Calculated properties

Compound, Space group, Functional, Remark, Heat of formation [eV per atom]
cubic HfMnAuRh, F4̄3m, hybrid DFT (HSE06), -, -0.61
orthorhombic Y₂NiSi, Amm2, MACE-MPA-0 (machine-learned potential), -, -0.65
GeBiSe3, P-31m, HSE06+D3(BJ), -, -0.36
tetragonal TiRhPtAl, I4̄m2, DFT-PBEsol, -, -1.01
YNi3Ag2, P6/mmm, r2SCAN+rVV10, -, -0.04
tetragonal K₂TeBr₄I₂, I4/m, r2SCAN-L, doubtful: it includes the strain energy of another functional's geometry, -1.13
orthorhombic ordered Al₀.₇₅In₀.₂₅OCl, Fmm2, r2SCAN+D4, doubtful: it includes the strain energy of another functional's geometry, -2.42
hexagonal PtCdAg₂, P6̄m2, hybrid DFT (HSE06), doubtful: it includes the strain energy of another functional's geometry, -0.03
monoclinic Ti₂TaAl₃, P2/m, DFT-PBEsol, -, -0.36
Zn5Ag, P4/mmm, hybrid DFT (HSE06), -, 0.00
InSbGeSe4, R3m, LAK, doubtful: it includes the strain energy of another functional's geometry, -0.28
tetragonal In₃BP₄, P4̄m2, DFT (LDA), -, 0.01
hexagonal La₂Pd₂GaAs, P6̄m2, PET-OMAD-S (machine-learned potential), -, -1.04
HfZr4S3Se7, P3m1, optB88-vdW, -, -1.55
rhombohedral ZnIn₄P₄S, R3m, MS1, doubtful: it includes the strain energy of another functional's geometry, -0.31
CuAgGa4As2S4, C222, DFT (r2SCAN), -, -0.57
tetragonal Ag₂MgI₄, P4̄2m, TM, -, -0.67
tetragonal Ti₃TaMoAl, I4/mmm, vdW-DF-C09, doubtful: it includes the strain energy of another functional's geometry, -0.14
hexagonal CaZnOTe, P6₃mc, hybrid DFT (HSE06), -, -1.69
cubic Sr₂HfAlO₆, Fm3̄m, rMS-RPBEl, -, -2.85
YNi2B2, C2/c, hybrid DFT (HSE06), doubtful: it includes the strain energy of another functional's geometry, -0.56
orthorhombic SrSnSSe, Pmm2, PET-OMat-S (machine-learned potential), -, -1.25
tetragonal MgPbSSe, P4/mmm, revTPSS, -, -0.83
orthorhombic YGaAlAs₃, C222₁, hybrid DFT (HSE06), -, -0.66
Ag2Zn2TeO6, C2/m, MACE-MPA-0+D3(BJ) (machine-learned potential), -, -1.06
tetragonal CaMnSn, P4/nmm, MACE-MPA-0 (machine-learned potential), not the ground state, -0.27
monoclinic Cs₂CaCd₂Se₄, C2/m, BEEF-vdW, -, -1.19
Al3PAs2, Imm2, DFT-PBEsol, -, -0.48
Y4AuZn2Al, R-3m, vdW-DF-C09, doubtful: it includes the strain energy of another functional's geometry, -0.50
hexagonal ordered Hf₀.₅Zr₀.₅B₂, P6/mmm, DFT (r2SCAN), -, -1.07
W2CSi, Pmc21, DFT (r2SCAN), -, 0.22
monoclinic HfTaGe₄, C2/m, DFT-PBEsol, -, -0.31